DFT results

Task: estimate the HSE06@PBE result for the (10-10) w-BN surface (4.4 Å thick film).
Answer: calculated VBM–CBM gap 5.54 eV
As measured, bulk BN (hexagonal, P63/mmc) has a band gap of 6.4 eV (approximate).

Task: estimate the PBE result for SnSiGeO6 (space group P1).
Answer: mean atomic volume 15.2 Å³ per atom

Q: What does HSE06@PBE give for a 2D form of HfZrS₄ (space group C2/m) (1 layer thick)?
A: The calculated minimum direct band gap is 2.231 eV.

Task: estimate the PBE+D3(BJ) result for the (11-20) CaFCl surface (space group P6₃/mmc) (5.9 Å thick film) (remark: doubtful: it includes the strain energy of another functional's geometry).
Answer: γ_surf 0.80 J m⁻²

Task: estimate the r²SCAN+rVV10 result for a 2D form of MoSSe (space group P3m1) (1 layer thick) (remark: doubtful).
Answer: ionization potential (IP) 5.51 eV

Task: estimate the PBE result for the (010) SnSi₂CGe₂ surface (space group Cm) (3.7 Å thick film).
Answer: γ_surf 0.58 J m⁻²

Task: estimate the HSE06@PBE result for the (11-20) HgZnS₂ surface (space group R3m) (7.9 Å thick film).
Answer: calculated minimum direct band gap 2.342 eV

Task: estimate the PBE result for a neutral lattice vacancy (Va(Ag)) in face-centered cubic Ag (27-atom supercell, referenced to the pure elements).
Answer: energy of formation 0.88 eV
In the lab, Ag (Fm-3m) shows a vacancy formation energy of 1.06 eV (single vacancy, quenched-in resistivity).

Q: What does r2SCAN give for GeSi₃ (space group Cm)?
A: The calculated width of the largest electronic gap close to EF is 0.708 eV and the calculated E_LUMO − E_HOMO is 0.708 eV.

Q: What does PBEsol give for a neutral interstitial Li atom (Liᵢ) in Cd₂STe (space group P3m1) ((0001) biaxial strain ε = -0.75% (indexed on the ordered crystal's axes), 36 atoms per cell)?
A: The maximum host-atom displacement is 0.163 angstrom.

Q: What does PBE give for P replacing O (P(O)) (4-fold site) in hexagonal La₂O₃ (11.1% P doping)?
A: The net spin magnetization integrated over the cell is 1 μ_B and the max. atomic spin moment ms is 0.435 μ_B.

Task: estimate the PBE result for a neutral Co antisite on the Ni site (Co(Ni)) (site 1 of 2) in CoNi₃Si₈ (space group Pmmm) (24-atom supercell, referenced to the pure elements) (remark: doubtful: it includes the strain energy of another functional's geometry).
Answer: energy of formation -0.40 eV